crystal; symmetry; functional; result
orthorhombic Cu-Au-Zn compound Cu₄Au₄Zn₃; No. 71; r²SCAN; "interband ε2 (3 eV) 7.1; interband ε2 (5 eV) 5.0"
tetragonal Ca-Co-Sn compound CaCoSn₃; No. 107; r²SCAN; "interband ε2 (0.5 eV) 41; interband ε2 (0.75 eV) 27; interband ε2 (1 eV) 47; interband ε2 (1.25 eV) 35; interband ε2 (1.5 eV) 32; interband ε2 (2 eV) 21"
ZrTa2Pd9; I4/mmm; r²SCAN; "interband ε2 (0.5 eV) 9.8; interband ε2 (0.75 eV) 7.1; interband ε2 (1 eV) 12; interband ε2 (1.25 eV) 19; interband ε2 (1.5 eV) 20; interband ε2 (2 eV) 24"
KNi2S2; I4/mmm; r²SCAN; "interband ε2 (0.5 eV) 5.2; interband ε2 (0.75 eV) 7.0; interband ε2 (1 eV) 5.2; interband ε2 (1.25 eV) 4.2; interband ε2 (1.5 eV) 6.2; interband ε2 (2 eV) 5.2"
tetragonal Mg-In-Ga compound Mg₄InGa₁₅; No. 123; r²SCAN; "interband ε2 (3 eV) 6.5; interband ε2 (5 eV) 1.6"
PdGa; P213; r²SCAN; "interband ε2 (3 eV) 14; interband ε2 (5 eV) 6.4"
ScHf3Te8; R-3m; r2SCAN+rVV10; "interband ε2 (3 eV) 4.3; interband ε2 (5 eV) 8.6"
Ca2Ga5Ge; Cmcm; r²SCAN; "interband ε2 (3 eV) 20; interband ε2 (5 eV) 5.6"
ScZrGe; I4/mmm; r²SCAN; "interband ε2 (0.5 eV) 39; interband ε2 (0.75 eV) 27; interband ε2 (1 eV) 20; interband ε2 (1.25 eV) 21; interband ε2 (1.5 eV) 17; interband ε2 (2 eV) 21"
tetragonal KSrF₄ (potassium strontium fluoride); No. 141; r²SCAN; "interband ε2 (3 eV) 0.00; interband ε2 (5 eV) 0.00"
orthorhombic Ta-Nb-Ru compound Ta₂Nb₃Ru; No. 65; r²SCAN; "interband ε2 (3 eV) 20; interband ε2 (5 eV) 16"
tetragonal TaPd₅P (tantalum palladium phosphide); No. 123; r²SCAN; "interband ε2 (3 eV) 21; interband ε2 (5 eV) 10"